DFT results

| formula | space group | system | theory | remark | highest zone-center phonon frequency [cm-1] |
|---|---|---|---|---|---|
| CeO | Fm-3m | - | WC | without LO-TO splitting | 376 |
| GaAl3N4 | P-43m | at a pressure of 16 GPa | DFT-LDA | without LO-TO splitting | 776 |
| HfGeO4 | I4_1md | lattice parameters set to HfSnO4 values | MACE-MPA-0 (machine-learned potential) | without LO-TO splitting | 669 |
| α-Ti | - | (0001) in-plane biaxial strain of +1%, no out-of-plane cell relaxation | DFT (PBEsol) | without LO-TO splitting | 188 |
| theta-CuGa2 | - | - | DFT (PBEsol) | without LO-TO splitting | 244 |
| Ce2GaSb4As | I4mm | - | PET-OMat-S (machine-learned potential) | without LO-TO splitting | 151 |
| Sn2GeSi | P-4m2 | (001) in-plane biaxial strain of +1%, no out-of-plane cell relaxation | GFN1-xTB (tight binding) | without LO-TO splitting | 330 |
| Ru2P | Fm-3m | - | DFT (PBEsol) | without LO-TO splitting | 372 |
| Heusler TiFe2Sn | Fm-3m | -1.5% biaxial strain in the (001) plane | DFT-LDA | without LO-TO splitting | 298 |
| Li3N | P6/mmm | - | DFT (PBE) | without LO-TO splitting | 671 |
| PbBr2 | R-3m | - | rVV10 | without LO-TO splitting | 123 |
| Zr3Te2S | R32 | -0.8% biaxial strain in the (0001) plane | PET-OMat-S (machine-learned potential) | without LO-TO splitting | 245 |